Simulation summary

formula & space group & case & theory & remark & result \\
\hline
bare MgO(100) & - & band of the O-Si stretch of Si bonded to three C and O (one mode per cell) at the reacting site after the step SiMe3(NMe2) → SiMe3* + NMe2*, 1.4 nm² cell & r²SCAN+rVV10 & not checked against measurements; the product may have lower forms & IR intensity per cell with the field normal to the surface 34 km/mol \\
(110) face of rutile GeO$_{2}$ without adsorbates & - & reaction Ge* + 4 HCOOH(g) → Ge vacancy holding 4 H + Ge(HCOO)4(g) at a top Ge atom (originally bonded to 5 O), 1.43 nm² cell & rev-vdW-DF2//r²SCAN+rVV10 & r2SCAN+rVV10 missed its lab check on which materials etch; sensitive to the slab's thickness & ΔE$_{overall}$ per atom removed -1.14 eV \\
an O vacancy near the interface of amorphous HfO2 on amorphous Al2O3 & - & 5.5 Å into the amorphous HfO2 from interface 1, at a site bonded to 3 Hf & HSE06 & one site in one model & total spin magnetisation in charge state 0 0.00 μB; d(Hf–Hf), shortest across the vacancy in the 0 charge state 3.38 Å \\
bixbyite In$_{2}$O$_{3}$ & Ia$\bar{3}$ & substitutional Ag impurity at the In site, charge -1, spin 1/2, on the In site with 6 O at a mean 2.19 Å, about C2 symmetry, nucleus: O with 3 In at 2.13 to 2.18 Å and 1 Ag at 2.29 Å, 2.29 Å from the atom with the most spin, mean of 2 alike & PBEsol on HSE06 geometries & - & isotropic ¹⁷O hyperfine constant A$_{iso}$ -29.1 MHz; ¹⁷O dipolar hyperfine coupling T (A∥ = a$_{iso}$ + 2T) -17.5 MHz; electric quadrupole interaction constant eQV_zz/h of O-17 0.79 MHz; atomic spin population (Voronoi partitioning) 0.113 electrons \\
Ta(CH$_{3}$)$_{3}$Cl$_{2}$* + Al* → Ta(CH$_{3}$)$_{3}$Cl* + AlCl* on Al$_{3}$Ta(110) (Al termination, precovered with 17.2 Al per nm²) & - & 1.4 nm² cell & optB88-vdW//rev-vdW-DF2 & the same calculation in rev-vdW-DF2 missed its lab check on clean surfaces' barriers; a lower path, on which other bonds change too, may exist & E$_{act}$ vs. separately adsorbed reactants 0.59 eV \\
amorphous In-Zn mixed oxide with a molar In-to-Zn ratio of 2:1 & - & Zn atom (bonded to 4 O; 2.31 Å from the defect) at an O vacancy holding two H (charge +2; as one H on metal and a hydroxyl; the missing O was bonded to 1 In and 2 Zn; nearest metals Zn at 1.7 Å, In at 2.1 Å, Zn at 2.5 Å, In at 3.4 Å and In at 3.5 Å) & HSE06 on r²SCAN geometries & such values missed their lab check; a learned potential made the glass; the sign means little, as η is near 1 & C_Q(⁶⁷Zn) 24.9 MHz \\
ZrHfO$_{4}$ & Pc & complex formed by a substitutional F impurity at the O site and a substitutional Sc impurity at the Hf site, polar orthorhombic phase, Hf and Zr in alternate (001) planes, charge -1, spin 1/2, on the O site with 2 Hf and 1 Zr at a mean 2.11 Å, about C1 symmetry, nucleus: Zr with 7 O at 2.06 to 2.26 Å, 3.52 Å from the atom with the most spin & PBEsol on HSE06 geometries & hardly checked against measurements for such a metal; the orbital term is left out, and may be large; the isotropic part lacks core polarization & ⁹¹Zr anisotropic hyperfine coupling constant b (A∥ = a + 2b) 1.58 MHz \\
amorphous InGaZnO_x (In/Ga/Zn molar ratio 2/1/3) & - & In atom (bonded to 6 O; to 5 O without the defect; 3.48 Å from the defect) at interstitial H (charge -1; as H on metal; nearest metals Zn at 1.7 Å, Zn at 1.7 Å, Zn at 2.6 Å, Zn at 2.7 Å and Zn at 3.0 Å) & r2SCAN & such values missed their lab check, which had only other elements; a learned potential made the glass; usually not the lowest form at this charge; includes a lasting rearrangement of the glass; the sign means little, as η is near 1 & nuclear quadrupole interaction constant C_Q(¹¹⁵In) 172 MHz; quadrupolar asymmetry parameter η$_{Q}$ 0.97 \\
clean iridium (111) surface & - & ordered monolayer of the thiol C2H6S (R-SH → RS* + ½ H2, R = ethyl), 3.93 molecules per nm², 1 per cell & rev-vdW-DF2 & not checked against measurements; a thicker slab probably binds a little more strongly & grafting energy per molecule from the vapour onto the ungrafted surface (favourable when negative) -1.83 eV; area-normalised energy of reaction between the uncoated substrate and the vapour (negative when exothermic) -7.2 eV/nm² \\
amorphous In-Zn oxide (In:Zn = 1:1) & - & In atom (with a share of the trapped electrons; neighbours O at 2.15, 2.29, 2.29, 2.36 and 2.38 Å; nearest metal Zn at 2.79 Å; 3.97 Å from the defect) at an O vacancy holding one H (charge -1; as H on metal; the missing O was bonded to 1 In and 2 Zn; nearest metals Zn at 1.8 Å, In at 2.4 Å, Zn at 2.4 Å, In at 3.4 Å and Zn at 3.7 Å) & r2SCAN & not checked against measurements; a learned potential made the glass; it may ionize in a larger cell; metals trap two of the electrons, and in HSE06 such forms are almost never as stable as charge +1; without the cell's charged background, about 0.2 eV higher per unit of positive charge; with the core hole its sign may differ & In 1s XPS binding energy shift (initial-state approximation) referenced to the mean of all In sites in the defect-free film -0.11 eV; initial-state ΔBE(In 1s) vs. the same atom without the defect -0.35 eV \\
AlInP$_{2}$ & P$\bar{4}$m2 & substitutional Mn impurity at the Al site & r²SCAN with HSE06 band edges & this method missed its lab check on levels & zero-phonon transition energy for electron capture by the q = 0 defect 1.63 eV; Franck-Condon shift d$_{FC}$ for capture of an electron by a center of charge 0 0.25 eV; ⟨ħω⟩ (e⁻ capture, initial q = 0) 33 meV; lower bound on the HR factor for electron capture at charge 0 7.4; classical ΔE$_{b}$ for nonradiative electron capture at charge 0 1.93 eV; PL FWHM (300 K, electron capture, initial charge 0) 0.28 eV \\
H-covered Ge(001)-2×1 & - & reaction SiH2Cl2(g) + H* → SiHCl2* + H2(g) (exchange with a surface group; the two bonds swap partners) at a surface Sn atom next to Ge, 2.56 nm² cell & rev-vdW-DF2//r²SCAN+rVV10 & not checked against measurements; a lower path may exist & E$_{a}$ from the adsorbed state 1.98 eV; transition-state energy relative to the separated reactants 1.74 eV; activation energy of the reverse reaction starting from the adsorbed products 2.27 eV; overall energy barrier including desorption (largest rise from any state to a later one) 1.98 eV \\
bare Pt(111) surface & - & Mo atom (bonded to 2 O and 2 Cl, and to 2 Pt of the surface) of intact adsorbed MoO2Cl2, coverage 0.94 per nm² & r²SCAN ΔSCF on r²SCAN+rVV10 geometries & its lab check passed, but had no case like this; partly dissociated, with a bond stretched by over 18%; its calibration, in a metal, may not carry over; less sure for a transition metal in a compound & E$_{B}$(Mo 3d5/2) (E$_{F}$ = 0, calibrated to one experimental line) 229.83 eV \\
reactant complex of the gas-phase abstraction Pt(acac)2 + Cl → Pt(CH3C(O)CHC(CH2)O)(acac) + HCl & - & doublet; acac: acetylacetonate & r²SCAN-D4//ωB97X-D3(BJ) & not checked against measurements & enthalpy change from the free reactants at 298 K -150.0 kJ mol⁻¹ \\
Si$_{3}$N$_{4}$-covered Si(111) & - & N atom (bonded to 1 H at 1.02 Å and 2 Si at 1.67 to 1.83 Å; 2.8 Å from the defect's centre; 1.1 Å into the amorphous Si3N4 from the interface) at an N vacancy (charge +1; 2.2 Å into the amorphous Si3N4 from the interface) in a stack & r²SCAN ΔSCF on HSE06 geometries & atoms' shifts narrowly missed their lab check; one small model of the interface & ΔE$_{B}$(N 1s) referenced to the average line position inside the a-Si$_{3}$N$_{4}$ layer without the defect 1.57 eV \\
amorphous GeSe & - & one N2 molecule, at one cell's bottleneck, in a ring of 8 Ge and 7 Se atoms, centred 2.31 Å from the nearest atom of the undisturbed glass, closest contact N to Ge 2.74 Å, at the transition state & r²SCAN+rVV10 & a learned potential made the glass; bonds of the glass change; a lower path may be missing & total Bader charge of the molecule -0.20 e; intramolecular bond length 1.121 Å; maximum displacement d$_{max}$ of any glass atom 1.61 Å; distortion energy of the glass matrix 1.10 eV \\
the Σ7 (321)[-111] symmetric tilt grain boundary in rock-salt HfN & - & - & r²SCAN + Landauer transport & this method missed its lab check on pure metals' clean boundaries; may not be converged & AR 1.61 fΩ m²; ⟨R⟩, average electron reflection probability 65.0 %; areal Landauer conductance 0.4035 ×10¹⁵ S/m² \\
Mn_3 on Ru(0001) with every fcc hollow filled by H & - & lowest form found, unreacted with the surface & PBEsol & the same calculation in r2SCAN+rVV10 missed its lab check; rests on an intact structure that is metastable against reacting with the surface; a cluster reacted with the surface in this method & energy gain per atom on clustering of isolated adatoms (positive if clustering is favorable) 0.40 eV; dissociation energy for loss of one atom as an isolated adatom 0.79 eV; average binding energy per atom of the supported cluster, free-atom reference (positive = bound) 3.42 eV \\
amorphous In-Zn mixed oxide with a molar In-to-Zn ratio of 5:1 & - & In atom (bonded to 6 O; 2.62 Å from the defect) at an O vacancy holding two H (charge +2; as one H on metal and a hydroxyl; the missing O was bonded to 2 In and 1 Zn; nearest metals Zn at 1.9 Å, In at 2.3 Å, In at 2.5 Å, Zn at 2.7 Å and In at 3.4 Å) & r2SCAN & such values missed their lab check, which had only other elements; a learned potential made the glass & nuclear quadrupole interaction constant C_Q(¹¹⁵In) -319 MHz; quadrupolar asymmetry parameter η$_{Q}$ 0.48 \\
an antiparallel bilayer of MgI2 midway between AbC AcB and AbC BaC stacking & - & sites lettered from the bottom, anions in capitals & LDA & not checked against measurements & stacking energy with respect to AbC AcB 14.48 meV per unit cell; spacing of the atomic planes bounding the van der Waals gap 3.525 Å \\
an O vacancy with added H near the interface of Al2O3 on As-terminated GaAs(001) & - & 1.8 Å into the amorphous Al2O3 from interface 1, the upper As-terminated (001) face of GaAs against Al2O3 & TASK & one site in one model; one charge is only metastable; its depth differs with its charge; the same calculation in HSE06 missed its lab check & 0/-1 trap level above the GaAs valence band edge -1.05 eV \\
CH$_{3}$CH$_{2}$OH* → CH$_{3}$CH$_{2}$O* + H* on Rh(111) already carrying 3.0 × 10¹⁴ CH$_{2}$CHCH$_{2}$/cm² & - & 1.01 nm² cell & harmonic transition-state theory on r²SCAN+rVV10//rev-vdW-DF2 & the same calculation in rev-vdW-DF2 missed its lab check on clean surfaces' barriers; the slab's lower magnetic state isn't used & log10 of the forward rate constant in s⁻¹ at 200 °C 7.3; log10 of the forward rate constant in s⁻¹ at 300 °C 8.1; log10 of the forward rate constant in s⁻¹ at 400 °C 8.7; log10 of the backward rate constant in site⁻¹ s⁻¹ at 300 °C and unit coverages 5.3 \\
amorphous In-Ga oxide (In:Ga = 2:1) & - & Ga atom (bonded to 4 O; 3.21 Å from the defect) at an O vacancy (charge 0; the missing O was bonded to 1 In and 2 Ga; nearest metals In at 1.5 Å, Ga at 1.9 Å, In at 3.2 Å, Ga at 3.2 Å and Ga at 3.4 Å) & r2SCAN & not checked against measurements; a learned potential made the glass; includes a lasting rearrangement of the glass; with the core hole its sign may differ & Ga 1s XPS binding energy shift (initial-state approximation) referenced to the mean of all Ga sites in the defect-free film 0.08 eV; initial-state ΔBE(Ga 1s) vs. the same atom without the defect 0.19 eV \\
bilayer of H-MoSeTe (Se-Mo-Te from the bottom) in AbA AcA stacking & - & sites lettered from the bottom, anions in capitals & r²SCAN+rVV10 & not checked against measurements & ΔE$_{tot}$ w.r.t. AbA BaB stacking 82.12 meV per unit cell; spacing of the atomic planes bounding the van der Waals gap 4.007 Å; electrostatic potential difference (vacuum above minus vacuum below) 1464.5 mV \\